Computed values

ScAl6GaN8 (scandium aluminum gallium nitride) (P3m1, No. 156), +3.6% strain applied along the [0001] axis | GGA-PBEsol | strong-absorption edge at α = 10 × 10⁴ cm⁻¹: 3.687 eV | reflectance (589 nm): 17.35 % | real refractive index (589 nm): 2.428 | imaginary part of the refractive index at 589 nm: 0.000 | real refractive index (193 nm): 2.737 | imaginary part of the refractive index at 193 nm: 1.352
HfSn2PtS8 (hafnium tin platinum sulfide) (P3m1, No. 156), +3.6% isotropic strain within the (0001) plane | HSE | strong-absorption edge at α = 10 × 10⁴ cm⁻¹: 2.381 eV | reflectance (589 nm): 31.17 % | real refractive index (589 nm): 3.468 | imaginary part of the refractive index at 589 nm: 0.436 | real refractive index (193 nm): 2.448 | imaginary part of the refractive index at 193 nm: 1.848
PICl6 (P-42_1m, No. 113), at p = 4 GPa | rev-vdW-DF2 | strong-absorption edge at α = 10 × 10⁴ cm⁻¹: 2.809 eV | reflectance (589 nm): 18.86 % | real refractive index (589 nm): 2.535 | imaginary part of the refractive index at 589 nm: 0.001 | real refractive index (193 nm): 2.096 | imaginary part of the refractive index at 193 nm: 0.823
AgNbO3 (silver niobium oxide) (C2/m, No. 12) | rev-vdW-DF2 | strong-absorption edge at α = 10 × 10⁴ cm⁻¹: 2.742 eV | reflectance (589 nm): 22.46 % | real refractive index (589 nm): 2.802 | imaginary part of the refractive index at 589 nm: 0.006 | real refractive index (193 nm): 2.147 | imaginary part of the refractive index at 193 nm: 1.085
Ba4O2TeSe (Amm2), on the lattice of Sr4O2TeSe | GGA-PBEsol | strong-absorption edge at α = 10 × 10⁴ cm⁻¹: 3.026 eV | reflectance (589 nm): 21.05 % | real refractive index (589 nm): 2.693 | imaginary part of the refractive index at 589 nm: 0.087 | real refractive index (193 nm): 1.931 | imaginary part of the refractive index at 193 nm: 1.485
4H-ZnS | evGW@r2SCAN | strong-absorption edge at α = 10 × 10⁴ cm⁻¹: 5.221 eV | reflectance (589 nm): 15.04 % | real refractive index (589 nm): 2.267 | imaginary part of the refractive index at 589 nm: 0.000 | real refractive index (193 nm): 3.135 | imaginary part of the refractive index at 193 nm: 0.878 [experimental value: ZnS (phase not stated): refractive index 2.26 (at 3000 nm)]
BN (F-43m, No. 216) | HSE | strong-absorption edge at α = 10 × 10⁴ cm⁻¹: 10.62 eV | reflectance (589 nm): 11.54 % | real refractive index (589 nm): 2.029 | imaginary part of the refractive index at 589 nm: 0.000 | real refractive index (193 nm): 2.193 | imaginary part of the refractive index at 193 nm: 0.000 [experimental value: refractive index 2.117 (cubic (zincblende), at 589 nm, 300 K)]
GaNbF8 (Cmmm) | GW (G0W0 from PBEsol) | strong-absorption edge at α = 10 × 10⁴ cm⁻¹: 8.751 eV | reflectance (589 nm): 3.950 % | real refractive index (589 nm): 1.496 | imaginary part of the refractive index at 589 nm: 0.000 | real refractive index (193 nm): 1.595 | imaginary part of the refractive index at 193 nm: 0.000
scheelite-type LuVO4 (I4_1/a, No. 88) | GGA-PBEsol | strong-absorption edge at α = 10 × 10⁴ cm⁻¹: 3.083 eV | reflectance (589 nm): 19.43 % | real refractive index (589 nm): 2.576 | imaginary part of the refractive index at 589 nm: 0.000 | real refractive index (193 nm): 2.172
RbMgBiCl6 (rubidium magnesium bismuth chloride) (P312, No. 149), at p = 3 GPa | r²SCAN | strong-absorption edge at α = 10 × 10⁴ cm⁻¹: 4.538 eV | reflectance (589 nm): 10.33 % | real refractive index (589 nm): 1.947 | imaginary part of the refractive index at 589 nm: 0.000 | real refractive index (193 nm): 1.343 | imaginary part of the refractive index at 193 nm: 1.253
Cu2B2S3Se (Pc), +3% uniaxial strain along [100] | mBJ | strong-absorption edge at α = 10 × 10⁴ cm⁻¹: 3.095 eV | reflectance (589 nm): 24.36 % | real refractive index (589 nm): 2.949 | imaginary part of the refractive index at 589 nm: 0.000 | real refractive index (193 nm): 2.675 | imaginary part of the refractive index at 193 nm: 1.001
Ge-III, -1.5% isotropic strain within the (100) plane | LDA | strong-absorption edge at α = 10 × 10⁴ cm⁻¹: 0.990 eV | reflectance (589 nm): 65.33 % | real refractive index (589 nm): 6.120 | imaginary part of the refractive index at 589 nm: 4.462 | real refractive index (193 nm): 0.768 | imaginary part of the refractive index at 193 nm: 2.570 [experimental value: unstrained Ge (Fd-3m): refractive index 4 (rounded)]
In6TeSe2S3 (P3m1, No. 156) | SCAN+rVV10 | strong-absorption edge at α = 10 × 10⁴ cm⁻¹: 2.689 eV | reflectance (589 nm): 26.24 % | real refractive index (589 nm): 3.091 | imaginary part of the refractive index at 589 nm: 0.157 | real refractive index (193 nm): 1.515 | imaginary part of the refractive index at 193 nm: 1.805
Cu2ZnSiTe4 (Ama2) | PBE0 | strong-absorption edge at α = 10 × 10⁴ cm⁻¹: 2.455 eV | reflectance (589 nm): 30.38 % | real refractive index (589 nm): 3.453 | imaginary part of the refractive index at 589 nm: 0.093 | real refractive index (193 nm): 2.392 | imaginary part of the refractive index at 193 nm: 2.198
Ca3Mg2Cu2As4 (P-3m1) | GGA-PBEsol | strong-absorption edge at α = 10 × 10⁴ cm⁻¹: 1.835 eV | reflectance (589 nm): 47.59 % | real refractive index (589 nm): 5.028 | imaginary part of the refractive index at 589 nm: 1.427 | real refractive index (193 nm): 1.185 | imaginary part of the refractive index at 193 nm: 2.204
Cu2HfSSe2 (C2/m, No. 12) | r²SCAN | strong-absorption edge at α = 10 × 10⁴ cm⁻¹: 1.934 eV | reflectance (589 nm): 34.47 % | real refractive index (589 nm): 3.720 | imaginary part of the refractive index at 589 nm: 0.655 | real refractive index (193 nm): 2.136 | imaginary part of the refractive index at 193 nm: 1.620
Pb2SnZnTe4 (lead tin zinc telluride) (Pm, No. 6) | r2SCANh | strong-absorption edge at α = 10 × 10⁴ cm⁻¹: 2.336 eV | reflectance (589 nm): 35.23 % | real refractive index (589 nm): 3.908 | imaginary part of the refractive index at 589 nm: 0.222 | real refractive index (193 nm): 1.182 | imaginary part of the refractive index at 193 nm: 1.914
AgCN (P6mm, No. 183) | HSE06+D3 | strong-absorption edge at α = 10 × 10⁴ cm⁻¹: 4.353 eV | reflectance (589 nm): 8.091 % | real refractive index (589 nm): 1.795 | imaginary part of the refractive index at 589 nm: 0.000 | real refractive index (193 nm): 1.511 | imaginary part of the refractive index at 193 nm: 0.759 [experimental value: AgCN (trigonal, R3m): refractive index 1.685 (at 589 nm, in the basal plane)]
AuS2Cl (C222_1, No. 20) | rev-vdW-DF2 | strong-absorption edge at α = 10 × 10⁴ cm⁻¹: 1.299 eV | reflectance (589 nm): 48.87 % | real refractive index (589 nm): 2.698 | imaginary part of the refractive index at 589 nm: 2.726 | real refractive index (193 nm): 1.997 | imaginary part of the refractive index at 193 nm: 1.391
Ca2SnGeO6 (I4/m), on the lattice of Ca2TiGeO6 | evGW@r2SCAN | strong-absorption edge at α = 10 × 10⁴ cm⁻¹: 7.015 eV | reflectance (589 nm): 8.225 % | real refractive index (589 nm): 1.804 | imaginary part of the refractive index at 589 nm: 0.000 | real refractive index (193 nm): 2.089 | imaginary part of the refractive index at 193 nm: 0.014
Na2ScBiSe2S2 (P2/m, No. 10) | LDA | strong-absorption edge at α = 10 × 10⁴ cm⁻¹: 2.191 eV | reflectance (589 nm): 36.71 % | real refractive index (589 nm): 4.057 | imaginary part of the refractive index at 589 nm: 0.260 | real refractive index (193 nm): 1.123 | imaginary part of the refractive index at 193 nm: 1.329
SrPbMgH6 (strontium lead magnesium hydride) (P3m1, No. 156) | optB86b-vdW | strong-absorption edge at α = 10 × 10⁴ cm⁻¹: 2.874 eV | reflectance (589 nm): 26.66 % | real refractive index (589 nm): 3.135 | imaginary part of the refractive index at 589 nm: 0.004 | real refractive index (193 nm): 1.509 | imaginary part of the refractive index at 193 nm: 1.703
ZnGeF6 (P-31c, No. 163) | HSEsol | strong-absorption edge at α = 10 × 10⁴ cm⁻¹: 8.093 eV | reflectance (589 nm): 3.205 % | real refractive index (589 nm): 1.436 | imaginary part of the refractive index at 589 nm: 0.000 | real refractive index (193 nm): 1.535 | imaginary part of the refractive index at 193 nm: 0.000
Mg4SSe2Te (Fmm2, No. 42) | GW (G0W0 from HSE06) | strong-absorption edge at α = 10 × 10⁴ cm⁻¹: 5.124 eV | reflectance (589 nm): 12.66 % | real refractive index (589 nm): 2.104 | imaginary part of the refractive index at 589 nm: 0.000 | real refractive index (193 nm): 3.143 | imaginary part of the refractive index at 193 nm: 1.360
PbSe (lead selenide) (I-43m, No. 217) | r²SCAN | strong-absorption edge at α = 10 × 10⁴ cm⁻¹: 2.630 eV | real refractive index (193 nm): 0.704 | imaginary part of the refractive index at 193 nm: 1.804 [experimental value: PbSe (Fm-3m): refractive index 4.74 (at 10420 nm)]
Ca3WO6 (P21/c), +2.4% uniaxial strain along [100], other dimensions held | GGA-PBEsol | strong-absorption edge at α = 10 × 10⁴ cm⁻¹: 3.581 eV | reflectance (589 nm): 16.43 % | real refractive index (589 nm): 2.364 | imaginary part of the refractive index at 589 nm: 0.000 | real refractive index (193 nm): 2.052 | imaginary part of the refractive index at 193 nm: 0.326
Mg3OSe2 (Immm, No. 71) | LDA | strong-absorption edge at α = 10 × 10⁴ cm⁻¹: 3.518 eV | reflectance (589 nm): 21.72 % | real refractive index (589 nm): 2.744 | imaginary part of the refractive index at 589 nm: 0.059 | real refractive index (193 nm): 2.381 | imaginary part of the refractive index at 193 nm: 2.227
CaZnCdTeO6 (R3, No. 146) | SCAN | strong-absorption edge at α = 10 × 10⁴ cm⁻¹: 3.984 eV | reflectance (589 nm): 11.53 % | real refractive index (589 nm): 2.028 | imaginary part of the refractive index at 589 nm: 0.000 | real refractive index (193 nm): 2.203 | imaginary part of the refractive index at 193 nm: 0.461
SnZrTi2O8 (P422) | mTASK | strong-absorption edge at α = 10 × 10⁴ cm⁻¹: 4.537 eV | reflectance (589 nm): 15.34 % | real refractive index (589 nm): 2.287 | imaginary part of the refractive index at 589 nm: 0.000 | real refractive index (193 nm): 2.727 | imaginary part of the refractive index at 193 nm: 1.074
CdSc2SnO6 (cadmium scandium tin oxide) (R3, No. 146), +1% uniaxial deformation along [0001], cell otherwise fixed | r2SCANh | strong-absorption edge at α = 10 × 10⁴ cm⁻¹: 5.101 eV | reflectance (589 nm): 11.47 % | real refractive index (589 nm): 2.025 | imaginary part of the refractive index at 589 nm: 0.000 | real refractive index (193 nm): 2.649 | imaginary part of the refractive index at 193 nm: 0.646
chalcopyrite MgSiP2 (I-42d), +1% uniaxial strain along [100] | r²SCAN | strong-absorption edge at α = 10 × 10⁴ cm⁻¹: 3.090 eV | reflectance (589 nm): 27.23 % | real refractive index (589 nm): 3.183 | imaginary part of the refractive index at 589 nm: 0.002 | real refractive index (193 nm): 1.819 | imaginary part of the refractive index at 193 nm: 2.508
paratellurite (TeO2), ε_biax = +3% in the (001) plane, all other strains zero | HSE | strong-absorption edge at α = 10 × 10⁴ cm⁻¹: 4.567 eV | reflectance (589 nm): 12.86 % | real refractive index (589 nm): 2.118 | imaginary part of the refractive index at 589 nm: 0.000 | real refractive index (193 nm): 1.872 | imaginary part of the refractive index at 193 nm: 1.207 [experimental value: unstrained TeO2 (P41212): refractive index 2.35]